Calculated properties

compound  symmetry  case  functional  result
AuCsO  I4/mmm, tetragonal  at 300 K  r2SCAN+rVV10  intragranular κ_lat along the a axis (grain size 100 nm) 1.0 W m-1 K-1; b-axis lattice thermal conductivity of a single 100 nm grain 1.0 W m-1 K-1; κ_L along c in a single 100 nm grain 1.5 W m-1 K-1
LiCa3RuO6  R-3c  at 300 K  DFT-r2SCAN  intragranular κ_lat along the a axis (grain size 100 nm) 2.5 W m-1 K-1; b-axis lattice thermal conductivity of a single 100 nm grain 2.5 W m-1 K-1; κ_L along c in a single 100 nm grain 3.2 W m-1 K-1
RuBi2AgO8  Cmmm, orthorhombic  at 600 K  DFT-r2SCAN  median mean free path of heat carriers 12 nm; median speed of heat-carrying phonons 2.6 km/s; median heat-carrier lifetime 4.0 ps
HgLiCsS2  Cmme, orthorhombic  at 300 K  r2SCAN+rVV10  lattice thermal conductivity (k_L) 1.2 W m-1 K-1; isotopically pure lattice thermal conductivity 1.2 W m-1 K-1; lattice thermal conductivity κ_L for 100 nm grains 1.0 W m-1 K-1; lattice thermal diffusivity α_L 0.85 mm²/s; constant-volume volumetric heat capacity ρc_v 1.42 MJ/(m³ K); heat-capacity-weighted anharmonic linewidth-to-frequency ratio in percent 3.5